Simulation summary

[HSE06] barium iridium trioxide (10-10) (space group No. 186), 9.9 Å thick: workfunction = 3.45 eV
[r2SCAN] GaMn2 (space group No. 69): average volume per atom = 15.6 Å³/atom
[r2SCAN+D3(BJ)] Mg3N2 (space group R-3c): formation energy per atom = -0.93 eV/atom; vs measured: Mg3N2 (Ia-3): formation enthalpy = -482 kJ/mol
[HSE06] TiNbMo2N4 (space group P-6m2), (11-20) surface, 7.1 Å film (remark: doubtful: it includes the strain energy of another functional's geometry): surface energy σ = 2.75 J/m^2
[r2SCAN] ordered Ga0.25Al0.75As (space group No. 121), Cd_Al center (site 1 of 2), site fraction 1/12: substitution energy = 1.69 eV
[PBEsol+DMFT] Co5Fe (space group No. 123): largest local d moment surviving at long times in the paramagnet = 1.971 Bohr magnetons, largest unscreened (instantaneous) d-shell local moment = 2.495 Bohr magnetons
[PBEsol] C4MoNTi4 (space group No. 166), neutral H_i center, 40-atom host supercell: density of states N(E) averaged over approximately EF ± 0.4 eV = 0.292 states/eV per atom
[r2SCAN] HfTi4MoN6 (space group C2/m): formation energy per atom = -1.66 eV/atom
[SG4] HfTa4C2N2 (space group C2/m): formation energy per atom = -0.94 eV/atom
[LDA] NiRuSc2 (space group No. 123): density of states N(E) averaged over approximately EF ± 0.2 eV = 0.430 states/eV per atom
[HSE06] Hg2ORb4 (110) (space group No. 12), 8.2 Å thick: density of states N(E) averaged over approximately EF ± 0.2 eV = 0.401 states/eV per atom
[BEEF-vdW] Nb2TaTiZn12 (space group No. 139) (remark: doubtful: it includes the strain energy of another functional's geometry): formation energy per atom = -0.12 eV/atom